First-principles data

Q: What does LAK on r²SCAN geometries give for an H atom (of a hydroxyl; nearest O at 1.001 and 1.74 Å; its O has Ga at 1.88 Å (which has 4 O), In at 2.24 Å (6 O), Zn at 2.25 Å (5 O)) at interstitial H (charge +1; as a hydroxyl; nearest metals Ga at 2.3 Å, Ga at 2.7 Å, Zn at 2.7 Å, In at 2.8 Å and Zn at 3.0 Å) in amorphous InGaZnO4 quenched at 270 K/ps (remark: such values missed their lab check, which had only other elements; a learned potential made the glass)?
A: The quadrupole coupling C_Q of ²H is 0.193 MHz and the field-gradient asymmetry η is 0.11.

Task: estimate the DFT (r2SCAN) result for an H atom (neighbours In at 1.84 Å (which has 4 O), In at 1.94 Å (4 O); nearest O at 2.47 and 2.66 Å) at an O vacancy holding two H (charge 0; as two H on metals; the missing O was bonded to 4 In; nearest metals In at 2.2 Å, In at 2.2 Å, In at 2.2 Å, In at 2.3 Å and In at 3.7 Å) in amorphous indium gallium zinc oxide with an atomic ratio of In:Ga:Zn = 4:1:1 (remark: such values missed their lab check, which had only other elements; a learned potential made the glass; includes a lasting rearrangement of the glass).
Answer: quadrupole coupling C_Q of ²H 0.066 MHz and field-gradient asymmetry η 0.29

Q: What does HSE06 on r²SCAN geometries give for an H atom (neighbours In at 1.85 Å (which has 4 O), In at 1.99 Å (5 O); nearest O at 2.75 and 2.79 Å) at an O vacancy holding one H (charge +1; as H on metal; the missing O was bonded to 2 In, 1 Ga and 1 Zn; nearest metals In at 2.0 Å, In at 2.2 Å, Ga at 2.3 Å, Zn at 2.9 Å and Ga at 3.3 Å) in amorphous indium gallium zinc oxide with an atomic ratio of In:Ga:Zn = 3:1:2 (remark: such values missed their lab check, which had only other elements; a learned potential made the glass)?
A: The quadrupole coupling C_Q of ²H is 0.059 MHz and the field-gradient asymmetry η is 0.22.

Task: estimate the LAK on r²SCAN geometries result for an H atom (of a hydroxyl; nearest O at 0.969 and 2.32 Å; its O has Zn at 2.03 Å (which has 4 O), In at 2.21 Å (5 O), In at 2.38 Å (7 O)) at an O vacancy holding two H (charge +2; as one H on metal and a hydroxyl; the missing O was bonded to 3 In and 1 Zn; nearest metals Zn at 1.8 Å, In at 2.1 Å, In at 2.4 Å, In at 2.4 Å and Ga at 3.8 Å) in amorphous indium gallium zinc oxide with an atomic ratio of In:Ga:Zn = 2:1:1 (remark: such values missed their lab check, which had only other elements; a learned potential made the glass).
Answer: quadrupole coupling C_Q of ²H 0.291 MHz and field-gradient asymmetry η 0.03